Calculated properties

α-cristobalite SiO2(101) with 4.9 single silanols per nm², band of the O-H stretch of hydrogen-bonded OH bonded to Si (the higher in wavenumber of 2 such; one mode per cell) at the reacting site after the step O-H* + RuCpEt(CO)2 → O-Ru(C5H5)(CO)2* + C2H6, 1.6 nm² cell by rev-vdW-DF2 (remark: such values missed their lab check in r2SCAN+rVV10; the product may have lower forms) -> harmonic frequency 3459 cm⁻¹